First-principles data

| Crystal | Case | Theory | Remark | N–C bond length [Å] | N–Si bond length [Å] | Interatomic distance of the N-Hf bond (adsorbate to substrate) [Å] | z − z(top heavy atom of the adsorbate-free surface) [Å] |
|---|---|---|---|---|---|---|---|
| bare, unpassivated (001) surface of the monoclinic polymorph of HfO$_{2}$ | N atom (in C4H13N2Si; bonded to 2 C and Si, and to Hf of the surface) of reacted SiH(NMe2)3 (split into C4H13N2Si (on Hf and O) and C2H6N (on Hf)), adsorbate coverage of 0.95 per nm² | r2SCAN+rVV10 | the surface is metastable, as it has a lower form; other products may be lower | 1.49 | 1.82 | 2.39 | 1.5 |